Calculations on a free pair of neutral antimony and tungsten atoms (lowest electronic state found, relative to the separate atoms) with scalar-relativistic Hartree-Fock (remark: not checked against measurements; lacks spin-orbit coupling, which matters here) yield an energy relative to the separated atoms at R = 1.8 Å of 12.39 eV, an energy relative to the separated atoms at R = 2 Å of 4.956 eV, an energy relative to the separated atoms at R = 2.2 Å of 1.555 eV and an energy relative to the separated atoms at R = 2.4 Å of 0.083 eV.